When TiSnTaSe<sub>6</sub> [P3m1, trigonal] is calculated with HSE06, the mean density of states in a window of roughly ±0.2 eV centred on E<sub>F</sub> is 0.264 states/eV per atom. Measurements on NpP (Fm-3m) find an ordered moment of 2.3 μB (NaCl type, for Np, larger of two moments in 3+3- structure). We ran LDA (VWN) on NpP [Fm-3m] and found that its mean density of states in a window of roughly ±0.2 eV centred on E<sub>F</sub> is 3.547 states/eV per atom, its mean Fermi velocity ⟨v<sub>F</sub>⟩ is 0.885 10⁵ m/s, its near-E<sub>F</sub> spin polarization is 86.74 % and its largest single-site spin moment (m<sub>max</sub>) is 3.239 Bohr magnetons. When ordered Ba<sub>0.5</sub>Ca<sub>0.5</sub>Ta<sub>0.5</sub>Nb<sub>0.5</sub>O<sub>3</sub> [F-43m, cubic] (+2% uniaxial strain along [001]) is calculated with PBEsol, the mean density of states in a window of roughly ±0.2 eV centred on E<sub>F</sub> is 0.256 states/eV per atom, the energy relative to the unstrained structure is 5.056 meV per atom and the σ (uniaxial, tension positive) is 6.112 GPa. When VCu<sub>3</sub> [Fm-3m, cubic] is calculated with PBEsol, the mean density of states in a window of roughly ±0.2 eV centred on E<sub>F</sub> is 0.547 states/eV per atom and the mean Fermi velocity ⟨v<sub>F</sub>⟩ is 2.805 10⁵ m/s. We ran PBEsol on Mg<sub>2</sub>Pd<sub>6</sub>B [Fm-3m, cubic] (-1.5% uniaxial strain along [110]) and found that its mean density of states in a window of roughly ±0.2 eV centred on E<sub>F</sub> is 0.389 states/eV per atom, its energy relative to the unstrained structure is 1.827 meV per atom and its σ (uniaxial, tension positive) is -2.693 GPa. When CoAu<sub>5</sub> [P4/mmm, tetragonal] is calculated with r2SCAN+rVV10, the mean density of states in a window of roughly ±0.2 eV centred on E<sub>F</sub> is 0.347 states/eV per atom, the near-E<sub>F</sub> spin polarization is -30.40 % and the largest single-site spin moment (m<sub>max</sub>) is 2.117 Bohr magnetons. When rock-salt TiC (+0.5% uniaxial strain along [110]) is calculated with HSE06, the mean density of states in a window of roughly ±0.2 eV centred on E<sub>F</sub> is 0.092 states/eV per atom. We ran TPSS on NbPt3 [Pmmn] and found that its mean density of states in a window of roughly ±0.2 eV centred on E<sub>F</sub> is 0.603 states/eV per atom. When MoNi<sub>7</sub> [P-6m2, hexagonal] is calculated with HSE06, the mean density of states in a window of roughly ±0.2 eV centred on E<sub>F</sub> is 0.545 states/eV per atom, the shear modulus (VRH average) is 82.30 GPa, the isotropic Young's modulus in the Voigt–Reuss–Hill (VRH) scheme is 220.8 GPa, the elastic constant C<sub>11</sub> is 362.9 GPa, the elastic constant C<sub>12</sub> is 184.3 GPa and the elastic constant C<sub>13</sub> is 147.9 GPa. We ran AM05 on Ti<sub>3</sub>FeTe<sub>6</sub> [R-3, rhombohedral] and found that its mean density of states in a window of roughly ±0.2 eV centred on E<sub>F</sub> is 0.739 states/eV per atom. We ran SCAN+rVV10 on ScVIr<sub>6</sub> [P4/mmm, tetragonal] and found that its mean density of states in a window of roughly ±0.2 eV centred on E<sub>F</sub> is 0.706 states/eV per atom. When YAuSi [P63/mmc] is calculated with HSE06, the mean density of states in a window of roughly ±0.2 eV centred on E<sub>F</sub> is 0.366 states/eV per atom, the shear modulus (VRH average) is 56.74 GPa, the isotropic Young's modulus in the Voigt–Reuss–Hill (VRH) scheme is 144.2 GPa, the elastic constant C<sub>11</sub> is 226.9 GPa, the elastic constant C<sub>12</sub> is 84.08 GPa and the elastic constant C<sub>13</sub> is 65.79 GPa. We ran MS0 on Zr<sub>2</sub>FeSi<sub>2</sub> [C2/m, monoclinic] (-1.5% uniaxial strain along [001], other dimensions held) and found that its mean density of states in a window of roughly ±0.2 eV centred on E<sub>F</sub> is 0.435 states/eV per atom. When YPdCd [P-62m, hexagonal] is calculated with TM, the mean density of states in a window of roughly ±0.2 eV centred on E<sub>F</sub> is 0.768 states/eV per atom. When FeNi<sub>5</sub> [P-62m, hexagonal] is calculated with HLE17, the mean density of states in a window of roughly ±0.2 eV centred on E<sub>F</sub> is 0.990 states/eV per atom, the near-E<sub>F</sub> spin polarization is -77.13 % and the largest single-site spin moment (m<sub>max</sub>) is 3.058 Bohr magnetons. We ran PBEsol on Sm<sub>2</sub>BiO<sub>2</sub> [I4/mmm, tetragonal] (on the lattice of La2BiO2) and found that its mean density of states in a window of roughly ±0.2 eV centred on E<sub>F</sub> is 3.538 states/eV per atom, its near-E<sub>F</sub> spin polarization is 95.71 % and its largest single-site spin moment (m<sub>max</sub>) is 5.170 Bohr magnetons. Measurements on Co2MnGa (Fm-3m) find an ordered moment of 3 μB (L21, for Mn). When Heusler Co2MnGa [Fm-3m] is calculated with rMGGAC, the mean density of states in a window of roughly ±0.2 eV centred on E<sub>F</sub> is 0.748 states/eV per atom, the mean Fermi velocity ⟨v<sub>F</sub>⟩ is 2.316 10⁵ m/s, the near-E<sub>F</sub> spin polarization is -0.70 % and the largest single-site spin moment (m<sub>max</sub>) is 3.144 Bohr magnetons. We ran MVS on Cu<sub>3</sub>Al<sub>5</sub> [C2/m, monoclinic] (at 4 GPa) and found that its mean density of states in a window of roughly ±0.2 eV centred on E<sub>F</sub> is 0.293 states/eV per atom. When Pd<sub>5</sub>SnTe<sub>2</sub> [I4/mmm, tetragonal] is calculated with rev-vdW-DF2, the mean density of states in a window of roughly ±0.2 eV centred on E<sub>F</sub> is 0.365 states/eV per atom. When MoAu<sub>5</sub> [P-62m, hexagonal] (-1% biaxial strain in the (0001) plane) is calculated with r2SCAN, the mean density of states in a window of roughly ±0.2 eV centred on E<sub>F</sub> is 0.373 states/eV per atom, the near-E<sub>F</sub> spin polarization is 6.92 %, the largest single-site spin moment (m<sub>max</sub>) is 1.031 Bohr magnetons, the energy relative to the unstrained structure is 3.020 meV per atom and the mean in-plane stress σ<sub>∥</sub> (positive = tensile) is -3.142 GPa. We ran r2SCAN on Sb<sub>2</sub>Ga<sub>2</sub>NAs<sub>3</sub> [P3m1, trigonal] and found that its mean density of states in a window of roughly ±0.2 eV centred on E<sub>F</sub> is 0.204 states/eV per atom. When KOsO<sub>3</sub> [Pm-3m, cubic] is calculated with rev-vdW-DF2, the mean density of states in a window of roughly ±0.2 eV centred on E<sub>F</sub> is 0.624 states/eV per atom. We ran r2SCAN on Pt<sub>2</sub>Ge<sub>3</sub> [P6<sub>3</sub>/mmc, hexagonal] (on the lattice of Pt2Si3) and found that its mean density of states in a window of roughly ±0.2 eV centred on E<sub>F</sub> is 0.305 states/eV per atom. When Nb<sub>3</sub>Ru [Cmcm, orthorhombic] (+2% biaxial strain in the (001) plane) is calculated with WC, the mean density of states in a window of roughly ±0.2 eV centred on E<sub>F</sub> is 0.617 states/eV per atom.